DFT results

ScZrP2 (P4/mmm) / MS-B86bl / average DOS within approximately ±0.4 eV of the Fermi level: 0.330 states/eV per atom
Pb4CdTe5 (C2/m) / DFT-LDA (remark: doubtful: the gap is so narrow that the bands may be inverted) / electron effective mass: 0.13 mₑ
CoPd7 (I4/mmm) / DFT (PBEsol) / computed energy band gap: 0.00 eV
Fe5Pt4Ni (Pmmm) / DFT (r2SCAN) / cell volume per atom: 13.4 A^3/atom